Computed values

formula; symmetry; system; method; remark; result
Al3Ti; I4/mmm, No. 139; randomly distributed substitutional Cl on Al sites, D022 structure, 6.2 per 100 lattice sites, or 8% of the Al sites, atoms at rest, averaged over directions; LDA + Kubo-Greenwood on PBEsol geometries; -; "ρ_0 164 μΩ-cm; specific residual resistivity of the defects ρ_0/c 26 μΩ cm per % of sites"
Al3Zr; I4/mmm, No. 139; randomly distributed substitutional Cl on Zr sites, D023 structure, 5.8 per 100 lattice sites, or 23% of the Zr sites, atoms at rest, averaged over directions; PBEsol + Kubo-Greenwood; many defects may have changed form on relaxing; "ρ_0 180 μΩ-cm; specific residual resistivity of the defects ρ_0/c 31 μΩ cm per % of sites"
Al; Fm-3m, No. 225; randomly distributed substitutional I on Al sites, 2.9 per 100 lattice sites, atoms at rest, averaged over directions; LDA + Kubo-Greenwood on PBEsol geometries; "many defects may have changed form on relaxing; a cell changed shape, which a film might not allow"; "ρ_0 9.6 μΩ-cm; specific residual resistivity of the defects ρ_0/c 3.3 μΩ cm per % of sites"
amorphous solid Ru60Al15O25; -; melt-quenched, atoms at rest; LDA + Kubo-Greenwood on PBEsol geometries; "the same calculation in r2SCAN missed its lab check on glasses; its elements have begun to separate, so it may depend on the cell's size; a learned potential made the glass"; zero-temperature resistivity 188 μΩ-cm
Mo; Im-3m, No. 229; randomly distributed substitutional Zn on Mo sites, 12.0 per 100 lattice sites, atoms at rest, averaged over directions; PBEsol + Kubo-Greenwood; -; "ρ_0 67.5 μΩ-cm; specific residual resistivity of the defects ρ_0/c 5.6 μΩ cm per % of sites"
AuAl2; Fm-3m, No. 225; site-exchange disorder, long-range order parameter 0.00, where 1 is ordered and 0 random, atoms at rest, averaged over directions; PBEsol + Kubo-Greenwood; "not checked against measurements; the lattice partly rebuilt itself on relaxing; a cell changed shape, which a film might not allow; not fully relaxed"; ρ_0 77.1 μΩ-cm
NiAl; Pm-3m, No. 221; randomly distributed substitutional B on Al sites, 6.1 per 100 lattice sites, or 12% of the Al sites, atoms at rest, averaged over directions; PBEsol + Kubo-Greenwood; many defects may have changed form on relaxing; "ρ_0 35.9 μΩ-cm; specific residual resistivity of the defects ρ_0/c 5.9 μΩ cm per % of sites"
TiSi2; Fddd, No. 70; randomly distributed substitutional Ta on Ti sites, 11.9 per 100 lattice sites, or 36% of the Ti sites, atoms at rest, averaged over directions; r2SCAN + Kubo-Greenwood on PBEsol geometries; the extrapolation to zero broadening is over 20% unsure; "ρ_0 13.4 μΩ-cm; specific residual resistivity of the defects ρ_0/c 1.1 μΩ cm per % of sites"
CoSi2; Fm-3m, No. 225; randomly distributed substitutional Ag on Co sites, 5.8 per 100 lattice sites, or 17% of the Co sites, atoms at rest, averaged over directions; PBEsol + Kubo-Greenwood; -; "ρ_0 14.1 μΩ-cm; specific residual resistivity of the defects ρ_0/c 2.4 μΩ cm per % of sites"
RhSi; Pnma, No. 62; site-exchange disorder, long-range order parameter 0.50, where 1 is ordered and 0 random, atoms at rest, averaged over directions; r2SCAN + Kubo-Greenwood on PBEsol geometries; "not checked against measurements; the lattice partly rebuilt itself on relaxing; a cell changed shape, which a film might not allow; not fully relaxed"; ρ_0 257 μΩ-cm
RuAl; Pm-3m, No. 221; randomly distributed substitutional Ru on Al sites, 2.8 per 100 lattice sites, or 6% of the Al sites, begun with parallel moments, atoms at rest, averaged over directions, two spin channels in parallel; r2SCAN + Kubo-Greenwood on PBEsol geometries; "spin mixing could raise it; this functional tends to overestimate metals' moments"; "ρ_0 19.0 μΩ-cm; specific residual resistivity of the defects ρ_0/c 6.7 μΩ cm per % of sites"
TiSi; Pnma, No. 62; randomly distributed substitutional Ti on Si sites, 3.1 per 100 lattice sites, or 6% of the Si sites, begun with parallel moments, atoms at rest, averaged over directions, two spin channels in parallel; r2SCAN + Kubo-Greenwood on PBEsol geometries; "spin mixing could raise it; may be somewhat high, as the method gives the perfect crystal a resistivity too; the host has few or slow carriers, so it may be off severalfold; this functional tends to overestimate metals' moments; relaxed without spin"; "ρ_0 146 μΩ-cm; specific residual resistivity of the defects ρ_0/c 47 μΩ cm per % of sites"